Calculations on a sheet of WMoSe4 (+1.5% uniaxial strain in its plane, at right angles to a shortest lattice vector) with PET-MAD-S 1.6 (machine-learned potential) yield a softest optical mode frequency at q = 0 (negative if unstable) of 100.6 cm-1.

Calculations on CdI2-type MgBr$_{2}$ (+1% biaxial strain in the (0001) plane) with PBE+D3(BJ) yield a softest optical mode frequency at q = 0 (negative if unstable) of 93.61 cm-1 and a mean high-frequency relative permittivity of 3.411.

Calculations on SnMo$_{3}$S$_{8}$ (P$\bar{6}$m2, No. 187) with GFN1-xTB (tight binding) (remark: doubtful: it relaxed to a cell whose proportions differ from the given one's by over 8%) yield a softest optical mode frequency at q = 0 (negative if unstable) of 11.74 cm-1.

Calculations on wurtzite AlN (P6$_{3}$mc, No. 186) with PBE+D3(BJ)-ATM yield a softest optical mode frequency at q = 0 (negative if unstable) of 236.5 cm-1, a mean high-frequency relative permittivity of 4.513, an isotropically averaged refractive index n(λ → ∞) of 2.124 and an optical anisotropy Δn (n$_{e}$ − n$_{o}$) of 0.052. Measurements on AlN (P63mc) find an electronic permittivity of 4.6 and a refractive index of 2.15 (infrared).